DFT results

MgPb2Sn2Te5 (space group Imm2, no. 44) was studied in HSE12, where its volume equals 32 Å³ per atom.

Within DFT-HSE06, Li3SbSe3S (space group Cm, no. 8) is found to have a lowest optical phonon at the zone centre (negative if imaginary) of 66.87 cm⁻¹.

Within r²SCAN+D3(BJ), Ba2SbAsO7 (space group Imma, no. 74) is found to have a hole mass (harmonic mean over directions) of 1.439 m_e.

Within DFT (LDA), LaYSeTe (space group R3m) is found to have a density of states within about 0.2 eV of the Fermi level of 0.467 states/eV per atom and a mean Fermi velocity of 4.668 10⁵ m/s.

Within HISS, SrPdAl3 (space group I4mm, no. 107) (shear strain of +3.38% between the [001] and [110] directions) is found to have a lowest optical phonon at the zone centre (negative if imaginary) of 106.4 cm⁻¹.

BaRu2O6 (space group P-31m, no. 162) was studied in WC (remark: doubtful: it includes the strain energy of another functional's geometry), where its formation energy equals -1.5 eV per atom.

SnSSe (space group I41md, no. 109) (ε = +1.5% along [110], all other strain components zero) was studied in BLYP, where its energy relative to the unstrained cell equals 0.737 meV/atom and its uniaxial stress, positive in tension equals 0.648 GPa.

1T-PtS2 (space group P-3m1, no. 164) ((10-10) in-plane biaxial strain of -3%) was studied in r²SCAN+D3(BJ), where its energy relative to the unstrained cell equals 12.75 meV/atom and its mean in-plane stress, positive in tension equals -3.806 GPa.

NaLaLi2Cl6 (space group R3, no. 146) was studied in DFT-HSE06, where its volume equals 24 Å³ per atom.

Within DFT-PBEsol, CaMgF4 (space group I41/a, no. 88) is found to have a formation energy of -3.7 eV per atom.

Within DFT-r2SCAN, VMnGa2 (space group F-43m) (on the lattice of VMnAl2) (remark: doubtful) is found to have a mean distance to the nearest neighbour of 2.545 Å and a mean distance from the Ga site to its 8 nearest neighbours of 2.545 Å.

Ga7N3SbAs3 (space group R3, no. 146) was studied in DFT (LDA) (remark: doubtful: it includes the strain energy of another functional's geometry), where its formation energy equals -0.3 eV per atom.

Within DFT-PBEsol, Mg2Sc6NO (space group Fm-3m, no. 225) (remark: without LO-TO splitting) is found to have a highest zone-center phonon frequency of 441 cm⁻¹.

AgBS2 (space group C2/c, no. 15) ((001) in-plane biaxial strain of -2%) was studied in ωB97X, where its calculated band gap equals 7.3 eV.

Within PET-OMat-S (machine-learned potential), ordered Ga0.5Al0.5P0.25Sb0.75 (space group R3m, no. 160) is found to have a volume of 28 Å³ per atom.

BaSr2S3 (space group Immm, no. 71) was studied in evGW0@PBEsol, where its calculated band gap equals 3.3 eV.